Simulation summary

the transition state of the gas-phase reaction Hf(N(CH3)2)3Cp + cyclo[CH2SiH2CH2SiH2] → Hf(CH2SiH2CH2SiH2(cyclo[CHCHCHCHCH]))(N(CH3)2)3 (singlet path; second reactant: a molecular model of a carbosilane ring of two Si; surface modeled: a low-k organosilicate) was studied in ωB97X-D3(BJ) (remark: another of the model's groups binds in the highest saddle, which may lie too low), where its length of the breaking Hf–C bond equals 2.56 angstrom, its Mayer bond order of the breaking Hf–C bond equals 0.70, its length of the breaking Si–C bond equals 2.00 angstrom, its Mayer bond order of the breaking Si–C bond equals 0.80, its Hf-C distance (forming bond) equals 2.63 angstrom and its Mayer bond order (MBO) of the Hf–C bond being formed equals 0.30.